We ran TASK on an O vacancy in the interfacial region between an amorphous Al2O3 film and the ZnO(11-20) substrate (3.9 Å into the ZnO from interface 2, site bonded to 4 Zn) (remark: one site in one model; shallow levels aren't counted) and found that its stable charge with the Fermi level at the VBM of ZnO is 2 e and its stable charge with the Fermi level at the CBM of ZnO is 0.00 e.